Computed values

Compound, Symmetry, Case, Functional, Result
W2ZnC, R-3m, -, DFT-PBEsol, D(E) averaged from about 0.2 eV below to about 0.2 eV above E_F 0.477 states/eV per atom; average v_F 4.171 10⁵ m/s
FeRh7, "I4/mmm, no. 139", -, DFT-r2SCAN, D(E) averaged from about 0.2 eV below to about 0.2 eV above E_F 1.096 states/eV per atom; spin polarization near E_F 10.62 %; maximum atom-resolved spin moment 3.472 μ_B
MgCo4Ga3, "P4/mmm, no. 123", -, DFT-PBEsol, D(E) averaged from about 0.2 eV below to about 0.2 eV above E_F 0.325 states/eV per atom
PbHgZnTe3, I4mm, at 2 GPa, DFT-r2SCAN, D(E) averaged from about 0.2 eV below to about 0.2 eV above E_F 0.446 states/eV per atom
Sr5Ag, P4/mmm, -2% biaxial strain in the (100) plane, DFT-r2SCAN, D(E) averaged from about 0.2 eV below to about 0.2 eV above E_F 1.003 states/eV per atom; energy difference ΔE with respect to the unstrained lattice 4.294 meV per atom; average in-plane stress (tensile positive) -0.821 GPa
ScRh5Sb, "P4/mmm, no. 123", -, DFT-HSE06, D(E) averaged from about 0.2 eV below to about 0.2 eV above E_F 0.543 states/eV per atom
Ti6MoFe, "I4/mmm, no. 139", under uniaxial strain of +2.25% in the [001] direction, rMS-RPBEl, D(E) averaged from about 0.2 eV below to about 0.2 eV above E_F 1.268 states/eV per atom
WMoN2, "P-6m2, no. 187", -, DFT-r2SCAN, D(E) averaged from about 0.2 eV below to about 0.2 eV above E_F 0.516 states/eV per atom; average v_F 6.359 10⁵ m/s; arithmetic mean of the Voigt and Reuss shear moduli 166.9 GPa; Hill-averaged Young's modulus 436.2 GPa; stiffness matrix element C11 652.3 GPa; stiffness matrix element C12 192.0 GPa
CoAgCuAl, "Pmmm, no. 47", -, DFT-PBEsol, D(E) averaged from about 0.2 eV below to about 0.2 eV above E_F 0.534 states/eV per atom; average v_F 3.115 10⁵ m/s
La2InTe, "R-3m, no. 166", -, DFT-PBEsol, D(E) averaged from about 0.2 eV below to about 0.2 eV above E_F 0.596 states/eV per atom; average v_F 3.902 10⁵ m/s; total energy with respect to the Cmcm structure 96.47 meV per atom
Ta3W3Ti2, Immm, -, HSE12, D(E) averaged from about 0.2 eV below to about 0.2 eV above E_F 0.612 states/eV per atom
W2NbGe2, "P4/mbm, no. 127", in the Hf2NbGe2 lattice, DFT-HSE06, D(E) averaged from about 0.2 eV below to about 0.2 eV above E_F 0.671 states/eV per atom
BaRh3Sn2, P6/mmm, -1% biaxial strain in the (11-20) plane, r2SCAN+SOC, D(E) averaged from about 0.2 eV below to about 0.2 eV above E_F 0.321 states/eV per atom; average in-plane stress (tensile positive) -2.459 GPa
YRuPO, P4/nmm, -0.5% biaxial strain in the (001) plane, DFT-HSE06, D(E) averaged from about 0.2 eV below to about 0.2 eV above E_F 0.195 states/eV per atom
WHfSiGe3, "C2, no. 5", -, optB86b-vdW, D(E) averaged from about 0.2 eV below to about 0.2 eV above E_F 0.251 states/eV per atom
Cd2CoPtN, "P4/mmm, no. 123", -, TM, D(E) averaged from about 0.2 eV below to about 0.2 eV above E_F 0.464 states/eV per atom
TiMn2Se6, "P-3m1, no. 164", pressurized to 4 GPa, DFT-r2SCAN, D(E) averaged from about 0.2 eV below to about 0.2 eV above E_F 0.322 states/eV per atom; spin polarization near E_F 62.35 %; maximum atom-resolved spin moment 3.322 μ_B
Pd3CoPtNi5, Pm, "+3% biaxial strain in the (001) plane, other dimensions held", DFT-PBEsol, D(E) averaged from about 0.2 eV below to about 0.2 eV above E_F 1.506 states/eV per atom; spin polarization near E_F -70.86 %; maximum atom-resolved spin moment 1.935 μ_B; energy difference ΔE with respect to the unstrained lattice 31.22 meV per atom; average in-plane stress (tensile positive) 12.64 GPa
Co2Si (dicobalt silicide), "P-62m, no. 189", -, DFT (LDA), D(E) averaged from about 0.2 eV below to about 0.2 eV above E_F 1.413 states/eV per atom; spin polarization near E_F -44.99 %; maximum atom-resolved spin moment 0.657 μ_B
InB3P4, Cm, -, DFT-PBEsol, D(E) averaged from about 0.2 eV below to about 0.2 eV above E_F 0.196 states/eV per atom
WP (tungsten phosphide), "Fm-3m, no. 225", -, DFT (LDA), D(E) averaged from about 0.2 eV below to about 0.2 eV above E_F 1.053 states/eV per atom; average v_F 5.483 10⁵ m/s
simple cubic phosphorus, -, -, SCAN+rVV10, D(E) averaged from about 0.2 eV below to about 0.2 eV above E_F 0.293 states/eV per atom; average v_F 16.48 10⁵ m/s
Hf2Nb2Ge3, "C2/m, no. 12", -, SOGGA, D(E) averaged from about 0.2 eV below to about 0.2 eV above E_F 0.394 states/eV per atom
Sc3Hf2N4, "R-3m, no. 166", under uniaxial strain of -0.5% in the [0001] direction, DFT-r2SCAN, D(E) averaged from about 0.2 eV below to about 0.2 eV above E_F 0.316 states/eV per atom; energy difference ΔE with respect to the unstrained lattice 0.289 meV per atom; stress along the uniaxial loading direction (positive for tension) -1.524 GPa